Computed values

When an In atom (with a share of the trapped electrons; neighbours O at 2.12, 2.16, 2.29 and 2.34 Å; nearest metal In at 2.75 Å; 3.36 Å from the defect) at interstitial H (charge -1; as a hydroxyl; nearest metals Zn at 2.4 Å, Ga at 2.4 Å, Zn at 2.5 Å, In at 2.7 Å and In at 2.8 Å) in amorphous InGaZnO4 is calculated with HSE06 ΔSCF on r2SCAN geometries (remark: not checked against measurements; a learned potential made the glass; metals trap two of the electrons, and in HSE06 such forms are almost never as stable as charge +1; without the cell's charged background, about 0.2 eV higher per unit of positive charge), the EB(In 3d) − ⟨EB(In 3d, defect-free film)⟩ is -0.47 eV.